Pt3PdGe2Si2 (Pm) by PET-MAD-S 1.6 (machine-learned potential) => shear modulus (Hill average) 56.39 GPa, Young's modulus (Hill average) 150.1 GPa
MgZn4SSe4 (R3m), B substituting for Zn (site 2 of 4), 1 in 12 by B3LYP+D3(BJ) (remark: doubtful) => net spin moment of the cell 0.500 μB, largest spin moment on one atom 0.055 μB